Computed values

H2O* decomposition to OH* + H* over Ru(10-15) in the presence of coadsorbed ethylcyclopentadienyl (EtCp) at 1.8 nm⁻², cell cross-section 1.69 nm^2 by r2SCAN+rVV10//rev-vdW-DF2 (remark: not checked against measurements) -> reaction energy relative to isolated adsorbed species, without coadsorbate interactions -1.02 eV
the reaction cyclo[CH(SiH2)CHCHCHCH]* → (Cp)* + SiH2* on Co/Si-terminated CoSi2(110) by optB88-vdW//rev-vdW-DF2 (remark: not checked against measurements) -> reaction energy relative to isolated adsorbed species, without coadsorbate interactions 0.18 eV
elementary step SiHCl3* → SiHCl2* + Cl* on tetragonal MoSi2(112) (Si termination) with (CH3)3CN pre-adsorbed at 2.4 per nm², cell cross-section 1.65 nm^2 by rev-vdW-DF2 (remark: not checked against measurements; the layer rearranges into a higher form than its reference, and a lower one may exist) -> reaction energy relative to isolated adsorbed species, without coadsorbate interactions -0.78 eV
NHN* → NH* + N* on Rh(100) by optB88-vdW//rev-vdW-DF2 (remark: not checked against measurements) -> reaction energy relative to isolated adsorbed species, without coadsorbate interactions -0.91 eV
hydroxylated (101) surface of α-cristobalite SiO2, 4.9 OH nm⁻², all single silanols, reaction O-AlEt2* + OH → O-AlEt(OH)* + Et (ligand's substitution by a radical; following O-H* + AlEt3 → O-AlEt2* + C2H6; the grafted Al is bonded to one O and one OH of the surface), periodic surface cell, 1.63 nm² by RPBE//r2SCAN+rVV10 (remark: not checked against measurements) -> reaction energy ΔE, separated reactants → separated products -2.63 eV, overall reaction energy at the best site found, separated reactants to separated products -2.77 eV, reaction energy excluding product desorption (separated reactants to adsorbed products) -2.48 eV, desorption energy of the volatile product -0.15 eV
reaction Si2H6* → SiH3SiH2* + H* on Ni-terminated δ-Ni2Si(100) (axes b < a < c) precovered with 5.7 CO per nm², cell cross-section 1.05 nm^2 by r2SCAN+rVV10//rev-vdW-DF2 (remark: not checked against measurements; an adsorbate has partly split; it may split as it lands; the layer rearranges into a higher form than its reference, and a lower one may exist) -> reaction energy relative to isolated adsorbed species, without coadsorbate interactions -0.30 eV
CF2* → CF* + F* on Ir(100) by optB88-vdW//rev-vdW-DF2 (remark: not checked against measurements) -> reaction energy relative to isolated adsorbed species, without coadsorbate interactions -0.62 eV
hydroxyl-covered alpha-Al2O3(0001) with 15.3 OH groups per square nanometer in bridging positions, etch step *Al + *OH + HF(g) + H2O(g) → *Al-F + H2O(g) + H2O(g) (HF turning OH into H2O, with H2O as the proton's relay), 1.37 nm^2 surface supercell by r2SCAN+rVV10 (remark: not checked against measurements; a surface atom is also pulled from its site) -> overall reaction energy, separated reactants to separated products 1.91 eV, E(adsorbed products) − E(separated reactants) -0.14 eV